Compound	Case	Functional	Remark	Formation energy in charge state 0 [eV]
substitutional N at the O site in amorphous InGaZnO₄	at an O site originally bonded to Ga at 1.93 Å, Zn at 1.95 Å, Ga at 1.97 Å, Fermi level at the conduction band minimum, against ½N2 and ½O2	HISS	a learned potential made the glass; not checked against measurements, and a related check on crystals missed; a single hole may be bound too weakly; one site in one model	4.49